First-principles data

## bare buckled-dimer Si(100)-p(2×2) surface, band of the Si-Cl stretch of Cl bonded to Si (mixed with the motion of the slab's own bonds; one mode per cell) at the reacting site after the step SiMe3Cl → SiMe3* + Cl*, simulation cell of 1.2 nm²
r²SCAN+rVV10 results
remark: the product may have lower forms
average length of the stretching bonds: 2.089 Å
Cartesian interatomic force constant along the bond: 12.7 eV/Å²

## α-cristobalite SiO2(101) with 4.9 single silanols per nm², band of the Si-O stretch of OH bonded to Si (mixed with the motion of the slab's own bonds; one mode per cell) at the reacting site after the step O-HfCl3* + NH3 → O-HfCl2(NH2)* + HCl (earlier: HfCl4 binds at O-H and loses Cl as HCl), 1.6 nm² cell
PBEsol results
remark: the product may have lower forms
average length of the stretching bonds: 1.618 Å